Simulation summary

According to LAK on r2SCAN geometries, a Ga atom (bonded to 4 O; 3.94 Å from the defect) at an O vacancy holding two H (charge 0; as two H on metals; the missing O was bonded to 4 In; nearest metals In at 2.1 Å, In at 2.3 Å, In at 2.3 Å, In at 2.5 Å and Zn at 3.5 Å) in reduced-density amorphous InGaZnO4 (ρ = 5.53 g cm⁻³) (remark: such values missed their lab check; a learned potential made the glass; the structure isn't a minimum in HSE06) has a ⁷¹Ga quadrupole coupling constant (C_Q) of -11.9 MHz.
At the HSE06 on r2SCAN geometries level, a Ga atom (bonded to 5 O; 3.97 Å from the defect) at an O vacancy (charge +2; the missing O was bonded to 3 Ga; nearest metals Ga at 2.1 Å, Ga at 2.1 Å, Ga at 2.3 Å, Ga at 2.7 Å and Ga at 3.1 Å) in amorphous Ga2O3 (a-Ga2O3) (remark: such values missed their lab check; a learned potential made the glass) shows a ⁷¹Ga quadrupole coupling constant (C_Q) of 28.3 MHz.